Calculated properties

crystal  symmetry  functional  result
Ag6Si2O7 (silver disilicate)  #4  r²SCAN  average volume of silver atoms by Bader partitioning 18.2 Å^3; average volume of silicon atoms by Bader partitioning 2.8 Å^3; average volume of oxygen atoms by Bader partitioning 13.2 Å^3
MnBi2Na3S6  #12  r²SCAN  Bi-site Vzz -4.23 ×10²¹ V/m²; Bi quadrupolar asymmetry parameter ηQ 0.44; Bi quadrupolar coupling constant CQ (absolute value) 43.2 MHz; highest nuclear quadrupole resonance frequency of bismuth 7.08 MHz; Mn-site Vzz 3.14 ×10²¹ V/m²; Mn quadrupolar asymmetry parameter ηQ 0.00
Y6SbAs3P2  C2/m  r²SCAN  g(EF) 0.089 per eV per atom
Zr5Sb3P  #193  r²SCAN  theoretical electronic band gap 0.00 eV
Pd9FeMg2  #123  r²SCAN  mean net atomic charge of Mg from Bader analysis 1.62 e; mean net atomic charge of Fe from Bader analysis 0.86 e; mean net atomic charge of Pd from Bader analysis -0.46 e
CrLi4O5  #15  r²SCAN  atomic volume 9.4 Å^3/atom
μ-Fe7Ta6  -  r²SCAN  resistivity–mean free path product along the worst axis 57.2 ×10⁻¹⁶ Ω m²
Sn2Ir3Zr2  #160  r²SCAN  formation enthalpy -0.75 eV/atom